Calculated properties

Calculations on TiZr2HfO8 (space group C222) (-3% uniaxial strain along [100]) with revTPSS yield a conduction-band effective mass of 0.87 m₀. With DFT (r2SCAN), we obtain for InAgRb2F6 (space group Fm-3m) a conduction-band effective mass of 0.47 m₀.